Simulation summary

Crystal & Symmetry & Case & Functional & Remark & Result \\
\hline
LaSbO4 & I41/a & - & HISS & - & elastic Debye temperature 388.8 K \\
TaNbCuAl3 & R3m & - & PET-OMAD-S (machine-learned potential) & - & bulk modulus 147 GPa \\
tetragonal InSn$_{7}$ & I-42m & - & DFT-LDA & without LO-TO splitting & highest zone-center phonon 141 cm⁻¹ \\
trigonal VSTe & P3m1 & - & HSE06 hybrid DFT & - & magnetic moment 0.48 μB per atom \\
YNaSSe & Cmmm & - & r²SCAN+SOC & - & volume 24.0 Å³ per atom \\
tetragonal Mg$_{4}$Pd$_{3}$In & P4/mmm & - & GGA-PBEsol & - & formation energy -0.55 eV per atom \\
C54 titanium digermanide & - & -1% biaxial strain in the (100) plane & DFT-LDA & - & lowest optical phonon at the zone centre (negative if imaginary) 91.51 cm⁻¹ \\
monoclinic ordered Mg$_{0.25}$Cd$_{0.25}$Zn$_{0.5}$Te & Cm & - & optPBE-vdW & - & volume 32.7 Å³ per atom \\